DFT results

Experiment gives Na4SiO4 (P-1) a formation enthalpy of -490.3 kcal/mol (single crystal, 298 K). Calculations on Na$_4$SiO$_4$ (#63) with r2SCAN yield a formation energy of -2.20 eV atom⁻¹.
In experiments on CuAlSnSe4 (tetragonal), the band gap is 1.9 eV. With HSE06, we obtain for CuAlSnSe$_4$ (#82) a calculated bandgap energy of 1.59 eV.